Calculated properties

When α-MnTe (space group P63/mmc) (double counting: following, kelvin: 600) is calculated with PBEsol+DMFT at 600 K, paramagnetic, the E$_g$ (DMFT, paramagnetic) is 1.4 eV, the largest long-lived local moment of the paramagnet along a single axis from dynamical mean-field theory is 4.7 Bohr magnetons and the largest unscreened (instantaneous) local moment along one axis within DMFT is 4.76 Bohr magnetons. Experiment gives MnTe (hexagonal, P63/mmc) an optical gap of 1.35 eV (80 K, optical absorption).
When monoclinic MnLi$_2$F$_4$ (space group No. 12) is calculated with r2SCAN+U, the maximum magnetic moment on an individual atom is 4.28 Bohr magnetons, the magnetisation μ$_{0M}$ is 0.00 T and the energy gain of the FM state over the most stable alternative spin configuration is -7 meV per magnetic atom.
We ran HSE06 on 4H-ZnS (space group No. 186) and found that its computed band gap is 3.4 eV. Experiment gives ZnS (P63mc) a band gap of 3.85 eV (4H).
When cubic ReCs$_2$Cl$_6$ (space group No. 225) is calculated with PBE, the computed minimum direct band gap is 1.37 eV.
We ran HSE06 on tetragonal TiLaLiO$_4$ (space group No. 82) and found that its computed minimum direct band gap is 5.78 eV.
When rhombohedral MnO (space group No. 166) is calculated with r2SCAN+U, the magnetic moment is 0.0 μB/atom.
When orthorhombic TeI$_2$ (space group No. 62) is calculated with r2SCAN+rVV10, the atomic volume is 42 Å³/atom.
We ran PBEsol on CuBe (space group Pm-3m) and found that its mean linear thermal expansion coefficient at 300 K (full QHA, PBEsol) is 14.6 ppm/K and its fraction of the positive thermal expansion canceled by negative-Grüneisen modes at 300 K (PBEsol) is 0.0 %.
We ran r2SCAN+rVV10 on rhombohedral Bi$_7$Mg$_3$ (space group No. 166) and found that its computed band gap is 0.0 eV.
When tetragonal Ni$_2$NbNaSb$_2$ (space group No. 122) is calculated with r2SCAN, the crystallographic density D$_x$ is 7.18 g/cm^3, the energy above the convex hull of competing phases is 11 meV atom⁻¹ and the atomisation energy per atom is 4.04 eV/atom.
We ran r2SCAN on CoGa2 (space group P4/mmm) and found that its E$_{form}$ is -0.2 eV/atom.
When orthorhombic CdMg$_2$AsAt$_3$ (space group No. 25) is calculated with r2SCAN+rVV10, the computed band gap is 1.7 eV.
When tetragonal Re$_4$MgSi$_2$ (space group No. 136) is calculated with PBEsol, the crystallographic density D$_x$ is 12.81 g/cm^3 and the DOS(E$_F$) is 0.28 per eV per atom.
We ran r2SCAN+rVV10 on chalcopyrite AlCuTe$_2$ and found that its crystallographic density D$_x$ is 5.31 g/cm^3, its energy above the convex hull of competing phases is -32 meV atom⁻¹ and its atomisation energy per atom is 3.62 eV/atom. Experimentally, AlCuTe2 (I-42d) has a density of 5.5 g/cm³ (chalcopyrite).
When OsBe (space group Pm-3m) is calculated with r2SCAN, the crystallographic density D$_x$ is 15.29 g/cm^3, the atomisation energy per atom is 5.97 eV/atom and the DOS(E$_F$) is 0.71 per eV per atom.
We ran r2SCAN+D4 on monoclinic BrClO$_4$ (space group No. 4) and found that its E$_{form}$ is 0.2 eV/atom.